[ωB97X-D3(BJ)] the transition state of the gas-phase protolysis MoO2F2 + (CH3)2NNH2 → MoO2(CH3N(CH3)NH)F + HF, singlet path: r_Mo–F (breaking bond) = 2.35 angstrom, MBO of the breaking Mo–F bond = 0.30, r_H–N (breaking bond) = 1.28 angstrom, MBO of the breaking H–N bond = 0.42, length of the forming Mo–N bond = 2.08 angstrom, Mayer bond order between the bond-forming Mo and N atoms = 0.87